Calculated properties

an isolated pair of neutral B and Cs atoms, lowest electronic state found, relative to the separate atoms by scalar-relativistic ωB97M-V (remark: not checked against measurements) → interaction energy at a separation of 2 Å 0.866 eV, interaction energy at a separation of 2.2 Å -0.174 eV, interaction energy at a separation of 2.4 Å -0.733 eV
an isolated pair of neutral Ga and Cd atoms, lowest electronic state found, relative to the separate atoms by scalar-relativistic LDA (remark: not checked against measurements) → interaction energy at a separation of 0.7 Å 684.8 eV, interaction energy at a separation of 0.8 Å 421.6 eV, interaction energy at a separation of 0.9 Å 266.4 eV, interaction energy at a separation of 1 Å 168.3 eV, interaction energy at a separation of 1.1 Å 105.0 eV, interaction energy at a separation of 1.2 Å 66.14 eV
an isolated pair of neutral Ca and Ga atoms, lowest electronic state found, relative to the separate atoms by scalar-relativistic PBE0 (remark: not checked against measurements) → interaction energy at a separation of 0.5 Å 1146.9 eV, interaction energy at a separation of 0.6 Å 612.9 eV, interaction energy at a separation of 0.7 Å 357.4 eV, interaction energy at a separation of 0.8 Å 224.3 eV, interaction energy at a separation of 0.9 Å 147.2 eV, interaction energy at a separation of 1 Å 98.30 eV
rhodium–lutetium neutral-atom pair in isolation, lowest electronic state found, relative to the separate atoms by scalar-relativistic LDA (remark: not checked against measurements) → interaction energy at a separation of 1.4 Å 21.33 eV, interaction energy at a separation of 1.5 Å 9.501 eV, interaction energy at a separation of 1.6 Å 2.246 eV, interaction energy at a separation of 1.8 Å -4.625 eV, interaction energy at a separation of 2 Å -6.634 eV
an isolated pair of neutral Li and Mn atoms, lowest electronic state found, relative to the separate atoms by scalar-relativistic MP2 (remark: not checked against measurements) → interaction energy at a separation of 0.7 Å 65.89 eV, interaction energy at a separation of 0.8 Å 40.19 eV, interaction energy at a separation of 0.9 Å 24.94 eV, interaction energy at a separation of 1 Å 16.17 eV, interaction energy at a separation of 1.1 Å 11.23 eV, interaction energy at a separation of 1.2 Å 7.650 eV
an isolated pair of neutral Se and Te atoms, lowest electronic state found, relative to the separate atoms by scalar-relativistic r²SCAN (remark: not checked against measurements) → interaction energy at a separation of 0.3 Å 10459.2 eV, interaction energy at a separation of 0.35 Å 7108.3 eV, interaction energy at a separation of 0.4 Å 4995.2 eV, interaction energy at a separation of 0.45 Å 3516.3 eV, interaction energy at a separation of 0.5 Å 2550.8 eV, interaction energy at a separation of 0.6 Å 1449.6 eV
nickel–gallium neutral-atom pair in isolation, lowest electronic state found, relative to the separate atoms by scalar-relativistic LDA (remark: not checked against measurements) → interaction energy at a separation of 2 Å -3.247 eV
nickel–rhenium neutral-atom pair in isolation, lowest electronic state found, relative to the separate atoms by scalar-relativistic CCSD(T) (remark: not checked against measurements; lacks spin-orbit coupling, which matters here; less sure, as one determinant describes the pair poorly) → interaction energy at a separation of 1 Å 141.1 eV, interaction energy at a separation of 1.8 Å 1.189 eV, interaction energy at a separation of 2 Å -0.550 eV
an isolated pair of neutral Y and Xe atoms, lowest electronic state found, relative to the separate atoms by scalar-relativistic CCSD(T) (remark: not checked against measurements) → interaction energy at a separation of 2.8 Å 0.707 eV, interaction energy at a separation of 3 Å 0.391 eV, interaction energy at a separation of 3.25 Å 0.203 eV, interaction energy at a separation of 3.5 Å 0.110 eV, interaction energy at a separation of 3.75 Å 0.054 eV
an isolated pair of neutral B and Rh atoms, lowest electronic state found, relative to the separate atoms by scalar-relativistic PBE0 (remark: not checked against measurements) → interaction energy at a separation of 0.9 Å 49.08 eV, interaction energy at a separation of 1 Å 25.56 eV, interaction energy at a separation of 1.1 Å 11.99 eV, interaction energy at a separation of 1.2 Å 4.091 eV, interaction energy at a separation of 1.3 Å -0.500 eV, interaction energy at a separation of 1.4 Å -3.102 eV
yttrium–mercury neutral-atom pair in isolation, lowest electronic state found, relative to the separate atoms by scalar-relativistic LDA (remark: not checked against measurements) → interaction energy at a separation of 0.35 Å 10514.0 eV, interaction energy at a separation of 0.4 Å 7243.0 eV, interaction energy at a separation of 0.45 Å 5077.0 eV, interaction energy at a separation of 0.5 Å 3610.0 eV, interaction energy at a separation of 0.6 Å 1963.6 eV, interaction energy at a separation of 0.7 Å 1148.4 eV
aluminum–argon neutral-atom pair in isolation, lowest electronic state found, relative to the separate atoms by scalar-relativistic LDA (remark: not checked against measurements) → interaction energy at a separation of 1.5 Å 10.19 eV, interaction energy at a separation of 1.6 Å 6.881 eV, interaction energy at a separation of 1.8 Å 3.209 eV, interaction energy at a separation of 2 Å 1.514 eV, interaction energy at a separation of 2.2 Å 0.686 eV, interaction energy at a separation of 2.4 Å 0.266 eV
an isolated pair of neutral O and In atoms, lowest electronic state found, relative to the separate atoms by scalar-relativistic r²SCAN (remark: not checked against measurements) → interaction energy at a separation of 1.1 Å 36.04 eV, interaction energy at a separation of 1.2 Å 20.39 eV, interaction energy at a separation of 1.3 Å 10.33 eV, interaction energy at a separation of 1.4 Å 4.042 eV, interaction energy at a separation of 1.5 Å 0.237 eV, interaction energy at a separation of 1.6 Å -1.951 eV
silicon–niobium neutral-atom pair in isolation, lowest electronic state found, relative to the separate atoms by scalar-relativistic Hartree-Fock (remark: not checked against measurements) → interaction energy at a separation of 0.2 Å 10572.6 eV, interaction energy at a separation of 0.25 Å 6484.3 eV, interaction energy at a separation of 0.3 Å 4231.1 eV, interaction energy at a separation of 0.35 Å 2922.0 eV, interaction energy at a separation of 0.4 Å 2109.9 eV, interaction energy at a separation of 0.45 Å 1544.1 eV
boron–xenon neutral-atom pair in isolation, lowest electronic state found, relative to the separate atoms by scalar-relativistic MP2 (remark: not checked against measurements) → interaction energy at a separation of 0.15 Å 8902.7 eV, interaction energy at a separation of 0.25 Å 3250.7 eV, interaction energy at a separation of 0.3 Å 2146.9 eV, interaction energy at a separation of 0.35 Å 1496.8 eV, interaction energy at a separation of 0.4 Å 1089.4 eV, interaction energy at a separation of 0.45 Å 814.8 eV
an isolated pair of neutral He and Ca atoms, lowest electronic state found, relative to the separate atoms by scalar-relativistic Hartree-Fock (remark: not checked against measurements) → interaction energy at a separation of 2 Å 0.926 eV, interaction energy at a separation of 2.2 Å 0.667 eV, interaction energy at a separation of 2.4 Å 0.502 eV, interaction energy at a separation of 2.6 Å 0.380 eV, interaction energy at a separation of 2.8 Å 0.284 eV, interaction energy at a separation of 3 Å 0.209 eV
Tl + Tl system (two neutral atoms in free space), lowest electronic state found, relative to the separate atoms by scalar-relativistic Hartree-Fock (remark: not checked against measurements; lacks spin-orbit coupling, which matters here) → interaction energy at a separation of 2 Å 6.514 eV, interaction energy at a separation of 2.2 Å 2.674 eV, interaction energy at a separation of 2.4 Å 0.940 eV, interaction energy at a separation of 2.6 Å 0.188 eV
an isolated pair of neutral Zn and Tc atoms, lowest electronic state found, relative to the separate atoms by scalar-relativistic Hartree-Fock (remark: not checked against measurements) → interaction energy at a separation of 0.7 Å 586.3 eV, interaction energy at a separation of 0.8 Å 344.9 eV, interaction energy at a separation of 0.9 Å 214.2 eV, interaction energy at a separation of 1 Å 137.8 eV, interaction energy at a separation of 1.1 Å 90.47 eV, interaction energy at a separation of 1.2 Å 60.27 eV
sodium–tin neutral-atom pair in isolation, lowest electronic state found, relative to the separate atoms by scalar-relativistic MP2 (remark: not checked against measurements) → interaction energy at a separation of 0.25 Å 6110.3 eV, interaction energy at a separation of 0.3 Å 4036.4 eV, interaction energy at a separation of 0.35 Å 2817.6 eV, interaction energy at a separation of 0.4 Å 2014.8 eV, interaction energy at a separation of 0.45 Å 1453.4 eV, interaction energy at a separation of 0.5 Å 1066.2 eV
an isolated pair of neutral Ti and Cs atoms, lowest electronic state found, relative to the separate atoms by scalar-relativistic ωB97M-V (remark: not checked against measurements) → interaction energy at a separation of 1.3 Å 58.06 eV, interaction energy at a separation of 1.4 Å 40.69 eV, interaction energy at a separation of 1.5 Å 28.31 eV, interaction energy at a separation of 1.6 Å 19.62 eV, interaction energy at a separation of 1.8 Å 9.352 eV, interaction energy at a separation of 2 Å 4.354 eV
helium–bismuth neutral-atom pair in isolation, lowest electronic state found, relative to the separate atoms by scalar-relativistic CCSD(T) (remark: not checked against measurements; lacks spin-orbit coupling, which matters here) → interaction energy at a separation of 1.2 Å 13.16 eV, interaction energy at a separation of 1.3 Å 9.045 eV, interaction energy at a separation of 1.4 Å 6.392 eV, interaction energy at a separation of 1.5 Å 4.674 eV, interaction energy at a separation of 1.6 Å 3.558 eV, interaction energy at a separation of 1.8 Å 2.352 eV
selenium–rhodium neutral-atom pair in isolation, lowest electronic state found, relative to the separate atoms by scalar-relativistic CCSD(T) (remark: not checked against measurements) → interaction energy at a separation of 1.6 Å 6.037 eV, interaction energy at a separation of 1.8 Å -0.374 eV, interaction energy at a separation of 2 Å -2.695 eV
argon–copper neutral-atom pair in isolation, lowest electronic state found, relative to the separate atoms by scalar-relativistic CCSD(T) (remark: not checked against measurements) → interaction energy at a separation of 0.5 Å 1006.0 eV, interaction energy at a separation of 0.6 Å 544.3 eV, interaction energy at a separation of 0.7 Å 300.1 eV, interaction energy at a separation of 0.8 Å 175.7 eV, interaction energy at a separation of 0.9 Å 108.8 eV, interaction energy at a separation of 1 Å 69.98 eV
titanium–ruthenium neutral-atom pair in isolation, lowest electronic state found, relative to the separate atoms by scalar-relativistic PBE0 (remark: not checked against measurements) → interaction energy at a separation of 1.2 Å 29.70 eV, interaction energy at a separation of 1.3 Å 14.36 eV, interaction energy at a separation of 1.4 Å 5.235 eV, interaction energy at a separation of 1.5 Å 0.069 eV, interaction energy at a separation of 1.6 Å -2.632 eV